Within r2SCAN+rVV10, the CuTiZr (100) surface in P4/nmm (4.6 Å thick film) is found to have a surface energy σ of 2.31 J/m2.
Within r2SCAN+D3(BJ), a neutral Se monovacancy (VSe) (site 5 of 6) in Pt₅S₃Se₆Te in P3m1 (45-atom supercell, elemental reference states) is found to have an E_form of 2.04 eV.
Within r2SCAN meta-GGA, Al₃Co₂IrRh₃Ti₃ in Imm2 is found to have a formation enthalpy of -0.88 eV/atom.
Within r2SCAN meta-GGA, Co₆Ge₂ScU₃ in P3m1 (remark: doubtful) is found to have a magnetic moment per atom of 0.28 μB per atom.
A neutral Se-on-Te antisite defect (SeTe) (site 2 of 3) in K₂Sb₂SeTe₃ in P1 (32-atom supercell, elemental reference states) was studied in r2SCAN+rVV10, where its E_form equals -0.45 eV.
Within DFT-LDA, a neutral O monovacancy (VO) (site 1 of 4) in Hf₃O₈W in P2 (supercell of 24 atoms) is found to have a density of electronic states g(E) within roughly 0.4 eV on either side of the Fermi level of 0.403 states/eV per atom.
Within HSE06+D3(BJ), a neutral S-on-Se antisite (site 2 of 3) in TaPt2S3Se3 in P3m1 (36-atom cell, from the pure elements) (remark: doubtful: it includes the strain energy of another functional's geometry) is found to have an E_form of -0.36 eV.
Within r2SCAN+SOC, a neutral Pt monovacancy (VPt) in Mo₂PtRh in Pmm2 (supercell of 32 atoms) is found to have a density of electronic states g(E) within roughly 0.4 eV on either side of the Fermi level of 0.703 states/eV per atom.
NiPt₂Ru₃ in P3m1 was studied in HSE06 hybrid DFT (remark: doubtful: it includes the strain energy of another functional's geometry), where its formation enthalpy equals 0.12 eV/atom.
Within HSE06 hybrid DFT, FeCo5Zn2 in I4/mmm is found to have a density of electronic states g(E) within roughly 0.2 eV on either side of the Fermi level of 0.325 states/eV per atom, a spin polarization ratio near the Fermi energy of -31.57 % and a maximum site-projected spin moment of 3.171 Bohr magnetons.
Within PET-OMat-S (machine-learned potential), Cd-site Re (ReCd) in cadmium germanium diphosphide chalcopyrite (1 of 10 replaced) is found to have a substitution energy of 1.84 eV.
Within GGA-PBEsol, Ir-site Sb (SbIr) in Ba₂Ir₃O₉ in I23 (1 of 6 replaced) is found to have a substitution energy of -2.17 eV.
Within r2SCAN meta-GGA, Ti-site Li (LiTi) in Au₄Ti in C2/m (1 of 6 replaced) is found to have a unit-cell edge length a of 9.200 Å, a length of lattice vector b of 3.985 Å, a c lattice constant of 6.512 Å, a mean dopant–neighbour distance over the 12 closest atoms of 2.867 Å and a relative change in mean atomic volume of -0.431 %.
A neutral Mo monovacancy (v_Mo) (site 2 of 3) in Mo₅V₄ in C2/m (supercell of 36 atoms) was studied in r2SCAN meta-GGA, where its mean outward relaxation of the nearest neighbours around the defect equals -0.053 Å and its displacement d_max of the most displaced host atom equals 0.080 Å.
Within HISS, the (010) surface of RbSnCl3 in Amm2 (11.4 Å film) (remark: doubtful: the cells may differ in a second way, such as a distortion that only some of them made, so their differences needn't come from the stated change) is found to have a valence band maximum below the vacuum level of 6.13 eV.
Within GGA-PBEsol, CGeSi₈Sn₆ in Cm is found to have a density of electronic states g(E) within roughly 0.4 eV on either side of the Fermi level of 0.135 states/eV per atom and a formation energy referenced to the P3m1 phases of Si₄GeSn₃ and Si₄CSn₃ of -6.118 meV/atom.